Computed values

## SrZrO3 (perovskite, 8 f.u. cell, 1 Nb in place of Zr, 1 N in place of O), most stable configuration found, fully relaxed, P1 symmetry, pseudocubic a ≤ b ≤ c
r²SCAN+rVV10 results
remark: not checked against measurements; includes local shifts around the defects
average Zr polar off-centering along a: 0.003 Å
mean Zr polar displacement along the b axis: 0.001 Å
c component of the average Zr polar displacement: 0.018 Å

## Mg-substituted perovskite BaZrO3 (1 Mg on Ba sites per 8 formula units), stress-free, space group Amm2, pseudocubic axes a ≤ b ≤ c
LDA results
remark: not checked against measurements; includes local shifts around the defects
average Zr polar off-centering along a: 0.000 Å
mean Zr polar displacement along the b axis: 0.062 Å
c component of the average Zr polar displacement: 0.062 Å

## perovskite SrZrO3 with 2 Na substituting for Sr and 1 O vacancy per 8 formula units, unstressed, most stable arrangement identified, Pm space group, pseudo-cubic notation with a ≤ b ≤ c
PBEsol results
remark: not checked against measurements; includes local shifts around the defects
average Zr polar off-centering along a: 0.026 Å
mean Zr polar displacement along the b axis: 0.014 Å
c component of the average Zr polar displacement: 0.000 Å